First-principles data

r²SCAN+rVV10 run on InMg2SbTe2(010) surface in Pmn21, no. 31 finished: IP = 5.13 eV
r²SCAN+rVV10 run on BiV3O9 in C2/m, (20-1) surface finished: IP = 8.18 eV
r²SCAN run on pyrite-type MnSe2(100) surface in Pa-3, no. 205 finished: IP = 5.22 eV
r²SCAN run on ordered Hf0.5Zr0.5O2(010) surface in Cmmm, no. 65 finished: IP = 7.42 eV
r²SCAN run on PbO(100) surface in Ibam, no. 72 finished: IP = 4.92 eV
r²SCAN run on Sn6Zn7K4Sb10(11-20) surface in R3c, no. 161 finished: IP = 4.04 eV
r²SCAN+U run on Ta2Ni4O9(10-12) surface in P-3c1, no. 165 finished: IP = 6.75 eV
r²SCAN run on IrPTe in P213, (100) surface finished: IP = 5.05 eV